Simulation summary

Formula  Symmetry  System  Theory  Remark  Result
clean (0001) surface of the β polymorph of Si3N4  -  gain peak (mostly the antisymmetric deformation of CH3 bonded to N; the lower in wavenumber of 2 such) in the infrared difference spectrum (after less before, reacting groups only, field normal to the surface, 20 cm-1 line width) of the step SiMe3(NMe2) → SiMe3* + NMe2*, in-plane cell area of 1.5 nm²  r2SCAN+rVV10  such values missed their lab check in r2SCAN+rVV10; the product may have lower forms  harmonic wavenumber 1463 cm^-1
hydroxylated wurtzite ZnO(0001), with 5.6 bridging OH per nm²  -  band of the rock of CH3 bonded to Si (the 3rd highest in wavenumber of 3 such; one mode per cell) at the reacting site after the step O-H* + SiMe3(NMe2) → O-SiMe3* + HNMe2, 1.1 nm² cell  DFT-PBEsol  such values missed their lab check in r2SCAN+rVV10; the slab has an unscreened polarization field; the product may have lower forms  harmonic wavenumber 624 cm^-1
4H-SiC  P63mc  Be on Si's site, 4H polytype, charge -2, C3v symmetry, local vibrational mode: the highest of 3, mostly of atoms other than the defect's Be, in a phonon gap  HSE06 at r2SCAN's lattice  its lab check passed, but had no case like this  harmonic wavenumber 702 cm^-1
α-cristobalite SiO2(101) with 4.9 single silanols per nm²  -  band of the bend of OH bonded to Ta (mixed with the torsion of OH bonded to Ta; Ta-O stretch of OH bonded to Ta; the highest in wavenumber of 3 such; one mode per cell) at the reacting site before the step Ta-O-H* + HfCl4 → Ta-O-HfCl3* + HCl (earlier: TaCl5 binds at O-H and loses Cl as HCl, then H2O replaces the grafted group's Cl with OH, releasing HCl (four times)), 1.6 nm² cell  rev-vdW-DF2  such values missed their lab check in r2SCAN+rVV10  harmonic wavenumber 792 cm^-1
hydroxylated monoclinic HfO2(-111), with 2.3 terminal OH and 2.3 bridging OH per nm²  -  band of the Ru-C stretch of CH bonded to two C and Ru (2 modes per cell) at the reacting site after the step O-H* + Ru(EtCp)(dmpd) → O-Ru(EtCp)* + Hdmpd (dmpd = 2,4-dimethylpentadienyl), 1.3 nm² cell  DFT-PBEsol  such values missed their lab check in r2SCAN+rVV10; the product may have lower forms  intensity-weighted mean harmonic frequency 430 cm^-1
Si(100)-2×1 saturated with one OH and one H per dimer (OH groups aligned on one side of the row)  -  band of the symmetric Hf-Cl stretch of Cl bonded to Hf (mixed with the motion of the slab's own bonds; one mode per cell) at the reacting site after the step O-H* + O-HfCl3* → (O)2HfCl2* + HCl (earlier: HfCl4 binds at O-H and loses Cl as HCl), in-plane cell area of 1.2 nm²  DFT-PBEsol  the product may have lower forms; less sure, as it couples to atoms that were held  harmonic wavenumber 370 cm^-1
bare Ru(0001)  -  band of the symmetric Ru-Mo stretch of Mo bonded to three Cl and four Ru (mixed with the motion of the slab's own bonds; Mo-Cl stretch of Cl bonded to Mo and Ru; one mode per cell) at the reacting site after the step MoCl4* → MoCl3* + Cl* (earlier: MoCl5 dissociates at its bond to Cl), 1.0 nm² cell  rev-vdW-DF2  such values missed their lab check in r2SCAN+rVV10; the product may have lower forms  harmonic wavenumber 301 cm^-1
ZB GaAs  -  vacant As site adjacent to C replacing As, charge +2, Cs symmetry, local vibrational mode: the 2nd highest of 3  RPBE at r2SCAN's lattice  -  harmonic vibrational frequency (64-site supercell, single k-point) 584 cm^-1
pristine Ir(111) slab  -  band of the skeletal bend at N bonded to two C and two Ir (mixed with the skeletal bend at Ir bonded to 9 Ir and N; the 3rd highest in wavenumber of 3 such; one mode per cell) at the reacting site after the step Ti(NMe2)4 → Ti(NMe2)3* + NMe2*, in-plane cell area of 1.0 nm²  r2SCAN+rVV10  such values missed their lab check in r2SCAN+rVV10; the product may have lower forms  harmonic wavenumber 332 cm^-1; harmonic band position after H → D exchange 299 cm^-1
2H-MoS2  -  H interstitial adjacent to Cl replacing S, 2H polytype, at the measured lattice, charge -1, Cs symmetry, local vibrational mode: the highest of 4, mainly a stretch of Mo-H  hybrid DFT (HSE06)  -  harmonic vibrational frequency (72-site supercell, single k-point) 1307 cm^-1
amorphous InGaZnO4 with 6.9 OH per nm²  -  band of the Mo-O stretch of O bonded to Ga and Mo (the lower in wavenumber of 2 such; one mode per cell) at the reacting site after the step O-MoO2Cl* + H2O → O-MoO2(OH)* + HCl (earlier: MoO2Cl2 binds at O-H and loses Cl as HCl), 1.2 nm² cell  r2SCAN+rVV10  such values missed their lab check in r2SCAN+rVV10; one small patch, and a learned potential made the glass; the product may have lower forms  harmonic wavenumber 823 cm^-1
pristine Mo(110) slab  -  band of the C-C stretch of CH3 bonded to C (one mode per cell) at the reacting site before the step Et* → CH2=CH2* + H* (earlier: Et is adsorbed alone), in-plane cell area of 1.1 nm²  r2SCAN+rVV10  such values missed their lab check in r2SCAN+rVV10  harmonic wavenumber 972 cm^-1
saturated AlN(10-10) with one Al–OH bond per topmost Al and one N–H bond per topmost N  -  band of the N-H stretch of weakly hydrogen-bonded NH bonded to three Al (the higher in wavenumber of 2 such; one mode per cell) at the reacting site after the step O-H* + MoO2Cl2 → O-MoO2Cl* + HCl, in-plane cell area of 0.9 nm²  rev-vdW-DF2  the product may have lower forms  harmonic wavenumber 3282 cm^-1
α-GaN  -  Be interstitial adjacent to B replacing Ga, charge 0, C1 but nearly Cs symmetry, local vibrational mode: the 13th highest of 13, in a phonon gap  DFT (r2SCAN)  its lab check passed, but had no case like this  harmonic wavenumber 371 cm^-1; harmonic LVM frequency for ¹⁰B instead of ¹¹B at the defect B site 372 cm^-1
clean Ge(100)-p(2×2) with buckled dimers  -  band of the C-H stretch of CH3 bonded to C (one mode per cell) at the reacting site after the step Hf(NEtMe)4 → Hf(NEtMe)3* + NEtMe*, in-plane cell area of 1.3 nm²  rev-vdW-DF2  the product may have lower forms  harmonic wavenumber 2981 cm^-1
hydroxylated α-Al2O3(0001) surface with 15.3 bridging OH groups per nm²  -  band of the bend of CH bonded to two C and Ru (mixed with the bend of OH bonded to two Al; the 5th highest in wavenumber of 5 such; 6 modes per cell) at the reacting site after the step O-H* + RuCp2 → O-Ru(C5H5)* + CpH, in-plane cell area of 1.4 nm²  DFT-PBEsol  such values missed their lab check in r2SCAN+rVV10; the product may have lower forms  intensity-weighted mean harmonic frequency 792 cm^-1